{"compound": "α-cristobalite SiO2(101) with 4.9 single silanols per nm²", "system": "band of the bend of OH bonded to Si (mixed with the Si-O stretch of OH bonded to Si; motion of the slab's own bonds; the lower in wavenumber of 2 such; one mode per cell) at the reacting site before the step O-SiMe3* + BCl3 → O-BCl2* + SiMe3Cl (earlier: SiMe3(NMe2) binds at O-H and loses NMe2 as HNMe2), 1.6 nm² cell", "method": "PBEsol", "remark": "not checked against measurements", "integrated IR absorption intensity per cell, polarised along the surface normal [km/mol]": 4.7}
{"compound": "uncovered W(100) substrate", "system": "one impact of a neutral 25 eV He atom, incidence: normal, impact parameters: 1.45 Å (first-layer W) and 1.35 Å (W, 1.5 Å deep), slab temperature: 0 K, depth origin: topmost host atom, positive downward", "method": "r2SCAN molecular dynamics", "remark": "the total energy wasn't well conserved; one trajectory, not a mean", "E_kin of the projectile at 409.5 fs [eV]": 0.60}
{"compound": "adsorbate-free Ta (110) facet", "system": "S atom (in FS; bonded to F, and to 4 Ta of the surface) of reacted SF6 (split into FS (on Ta) and 5 × F (on Ta)), θ = 0.81 nm⁻²", "method": "r2SCAN ΔSCF on r2SCAN+rVV10 geometries", "remark": "not checked against measurements; other products may be lower", "S 2p3/2 BE shift from S with 6 bonded F neighbors in SF6 vapor (WF of the adsorbate-free surface added) [eV]": -12.02, "initial-state S 2p3/2 binding energy shift (vs. S bound to 6 F in gaseous SF6, work function of the adsorbate-free surface added) [eV]": -7.67, "final-state (FS) term of the S 2p3/2 CLS (ref. S bound to 6 F in SF6 gas, adsorbate-free surface WF added) [eV]": -4.35}
{"compound": "a-InGaZnO (In:Ga:Zn = 10:1:1)", "system": "In atom (bonded to 5 O; 3.95 Å from the defect) at an O vacancy (charge 0; the missing O was bonded to 2 In and 1 Ga; nearest metals In at 1.7 Å, Ga at 1.8 Å, In at 2.6 Å, Zn at 3.7 Å and Ga at 3.8 Å)", "method": "r²SCAN", "remark": "not checked against measurements; a learned potential made the glass; with the core hole its sign may differ", "initial-state In 1s core-level binding energy shift relative to the In average in the defect-free film [eV]": 0.09, "initial-state indium 1s core-electron binding energy minus that of the same atom without the defect [eV]": 0.09}
{"compound": "shorted FeCAP made of (001)-oriented Pca21 Hf0.5Zr0.5O2 and (111)-oriented, titanium-terminated TiN electrodes", "system": "8 cation planes thick, ordered alloy, at +1% biaxial strain, rock-salt TiN strained to fit the film, abrupt single-domain model, polarization counted from cubic fluorite, planes counted from the interface that the polarization points away from", "method": "r2SCAN+rVV10", "remark": "not checked against measurements", "out-of-plane polar offset Δz(cation–anion) at cation plane 2 [Å]": 0.26, "out-of-plane polar offset Δz(cation–anion) at cation plane 3 [Å]": 0.27, "out-of-plane polar offset Δz(cation–anion) at cation plane 4 [Å]": 0.27, "out-of-plane polar offset Δz(cation–anion) at cation plane 5 [Å]": 0.27, "out-of-plane polar offset Δz(cation–anion) at cation plane 6 [Å]": 0.27, "out-of-plane polar offset Δz(cation–anion) at cation plane 7 [Å]": 0.26}
{"compound": "RhSi", "space_group": "Pnma", "system": "interstitial S, under 1 bar each of H2S and H2, if no compound forms", "method": "r2SCAN+rVV10 on rescaled r2SCAN geometries", "remark": "not checked against measurements", "log₁₀ c_eq (dissolved S atoms per host atom, T = 100 °C)": -53.7, "log₁₀ c_eq (dissolved S atoms per host atom, T = 400 °C)": -31.3, "log₁₀ c_eq (dissolved S atoms per host atom, T = 800 °C)": -20.7}
{"compound": "Si(100)-(2×1), with one H on each dimer atom", "system": "etch step (*Si)2SiI2 + HI(g) → (*Si)SiI3 + *SiH (HI breaking the Si-Si back bond; once the site has reacted with 1 HI), 1.18 nm² cell", "method": "rev-vdW-DF2//r2SCAN+rVV10", "remark": "not checked against measurements", "energy of adsorption before reaction (negative = favourable) [eV]": -0.24, "ΔE_rxn from isolated reactants to product [eV]": -0.58}
{"compound": "adsorbed CH4 on Si/Ti-terminated Ti5Si3(0001)", "method": "detailed balance with unit sticking on r2SCAN+rVV10//rev-vdW-DF2", "remark": "the same calculation in rev-vdW-DF2 missed its lab check on binding energies; run without spin, with rev-vdW-DF2's change with spin added; the program warned about an electronic state", "base-10 logarithm of the desorption rate constant in s⁻¹ at 200 °C": 11.4, "base-10 logarithm of the desorption rate constant in s⁻¹ at 300 °C": 11.7, "base-10 logarithm of the desorption rate constant in s⁻¹ at 400 °C": 11.9}
{"compound": "Cu(001)/P4mm-PbZr0.5Ti0.5O3(001)/Cu(001) junction in short circuit", "system": "16 cation planes thick, ending in (Zr,Ti)O2 below and PbO above, ordered alloy, fcc Cu strained to fit the film, single domain, polarized away from the top interface", "method": "HSE06 band edges on the r2SCAN+rVV10 line-up", "remark": "this method missed its lab check; an interface reacted", "n-type SBH (polarization away from the interface) [eV]": 1.23, "E_C − E_F at the interface that the polarisation points towards [eV]": 0.62, "p-type Schottky barrier with polarisation pointing away from the interface [eV]": 2.31, "hole SBH at the interface on the head side of the polarization vector [eV]": 2.91}
{"compound": "gas-phase ion-pair formation e⁻ + SiPhF2 → SiF2⁻ + Ph⁺ + e⁻", "method": "CCSD(T)//ωB97X-D3(BJ)", "remark": "not checked against measurements", "thermochemical threshold at 0 K [eV]": 10.16}
{"compound": "hydroxylated α-Al2O3(0001) surface with 15.3 bridging OH groups per nm²", "system": "band of the bend of OH bonded to two Al and Ru (the 2nd highest in wavenumber of 3 such; one mode per cell) at the reacting site after the step O-H* + Ru(EtCp)2 → O-Ru(EtCp)* + EtCpH, computational cell 1.4 nm² in area", "method": "rev-vdW-DF2", "remark": "not checked against measurements; the product may have lower forms", "integrated IR absorption intensity per cell, polarised along the surface normal [km/mol]": 7.8}
{"compound": "regular As–As bond with a single additional H atom, near the Al2O3/As-terminated GaAs(001) interface", "system": "1.0 Å inside the GaAs from interface 1, where its top As-terminated (001) surface meets Al2O3", "method": "HSE06", "remark": "one site in one model", "integrated spin density in charge state +1 [Bohr magnetons]": 0.00, "distance from the H atom to its nearest bonded neighbor, As, in the +1 charge state [Å]": 1.519, "intrinsic atomic orbital (IAO) partial charge of H in charge state +1 [e]": 0.01}
{"compound": "isolated Mn adatom on the bare NiAl(110) surface", "method": "r2SCAN+rVV10", "remark": "this method missed its lab check on barriers", "activation energy for adatom hopping along the easiest direction [eV]": 0.425, "E_a for hopping along the second-fastest diffusion direction [eV]": 0.591}
{"compound": "c-BN", "system": "carbon incorporated on the nitrogen sublattice, spin state with total moment 0 μB for defect charge +1 and 1 μB for defect charge 0", "method": "DD-r2SCAN", "remark": "such values missed their lab check", "vertical emission energy for radiative electron capture at charge state +1 [eV]": 5.01, "vertical valence-band-to-defect transition energy, initial charge +1 [eV]": 1.67}
{"compound": "dangling bond on a Ga atom bonded to three N, with F added, near the interface of SiO2 on GaN(1-100)", "system": "located in GaN, interface 1 at a distance of 0.6 Å", "method": "r²SCAN", "remark": "one site in one model; shallow levels aren't counted; a lower structure may be missing", "stable charge state q for E_F anywhere in the GaN band gap [e]": 0.00}
{"compound": "one V adatom on free-standing monolayer 1H-MoS2 with one Mo replaced by Re", "method": "HSE06+rVV10 on r2SCAN+rVV10 geometries", "remark": "the same calculation in r2SCAN+rVV10 missed its lab check; a lower state that displaces an atom of the sheet isn't counted", "depth of the deepest binding site below the free-atom energy (positive if bound) [eV]": 2.54, "energy change from an adatom on the pristine sheet to the most stable site [eV]": -0.53}